According to HSE, triclinic C$_{14}$H$_{11}$N$_{3}$O$_{2}$S [P$\bar{1}$, triclinic] has a theoretical direct band gap of 2.76 eV and a theoretical E$_{g}$ (with SOC) of 2.76 eV. According to r²SCAN, tetragonal Mn$_{2}$Pd$_{9}$Bi [P4/mmm, tetragonal] has a Mn-site μ$_{spin}$ magnitude (incl. SOC) of 4.19 μB and a net spin moment with SOC of 9.87 μB per formula unit. At the r²SCAN level, Y2MoAl3 [R-3m] shows an E$_{f}$ of -0.42 eV/atom. At the r2SCAN+rVV10 level, trigonal AgHg$_{2}$PaBr$_{6}$ [P$\bar{3}$m1, trigonal] shows an E above hull of 76 meV per atom, a cohesion energy of 3.01 eV/atom, a crystal density of 6.01 g/cm³ and a formation enthalpy with spin-orbit coupling of -0.954 eV/atom. At the r2SCAN+U level, triclinic NiSeO$_{2}$ [P1, triclinic] shows an n-type DOS effective mass of 2.4 m0, an effective density of states for electrons at T = 300 K of 9.6e+19 cm⁻³, an energy offset of the next same-spin conduction band of 0.28 eV, a hole effective mass of 2.1 m0, a valence-band density-of-states effective mass of 4.3 m0 and a N$_{v}$ at 300 K of 2.3e+20 cm⁻³. At the r2SCAN+rVV10 level, monoclinic AgMg$_{3}$Cl$_{8}$ [C2/m, monoclinic] shows a valence-band density-of-states effective mass of 2.5 m0, a N$_{v}$ at 300 K of 1e+20 cm⁻³ and a VB1–VB2 splitting in the spin channel of the VBM of 0.04 eV. At the r²SCAN level, monoclinic Hf$_{4}$Co$_{2}$Al$_{5}$ [P2/m, monoclinic] shows a Co-site μ$_{spin}$ magnitude (incl. SOC) of 0.83 μB. At the r²SCAN level, orthorhombic TiP$_{2}$S$_{6}$ [Fdd2, orthorhombic] shows a K/μ of 1.97, a longitudinal speed of sound of 3.29 km s⁻¹, a speed of sound (transverse waves) of 1.81 km s⁻¹, a Debye-averaged speed of sound of 2.02 km s⁻¹, a Debye temp. of 202 K and a minimum lattice thermal conductivity κ$_{min}$ of 0.43 W/m·K. According to r2SCAN+rVV10, orthorhombic TlCeFeS$_{3}$ [Cmcm, orthorhombic] has a Ce-site μ$_{spin}$ magnitude (incl. SOC) of 0.76 μB and a Fe-site μ$_{spin}$ magnitude (incl. SOC) of 3.20 μB. According to r²SCAN, monoclinic Ba$_{4}$InBi [C2/c, monoclinic] has a magnitude of C$_{Q}$(Bi) of 163 MHz and a highest-frequency Bi NQR line of 26.7 MHz. At the r2SCAN+rVV10 level, monoclinic La$_{4}$P$_{2}$SeBr [P2/m, monoclinic] shows an optical reflectivity R at 450 nm of 21 %, an optical reflectivity R at 550 nm of 13 %, an optical reflectivity R at 633 nm of 9 % and an optical reflectivity R at 650 nm of 13 %. At the r2SCAN+U level, rhombohedral BiIn$_{2}$CrO$_{6}$ [R3, rhombohedral] shows an n-type DOS effective mass of 2.6 m0, an effective density of states for electrons at T = 300 K of 1.1e+20 cm⁻³, an energy offset of the next same-spin conduction band of 0.33 eV, a hole effective mass of 5.8 m0, a valence-band density-of-states effective mass of 5.3 m0 and a N$_{v}$ at 300 K of 3.1e+20 cm⁻³.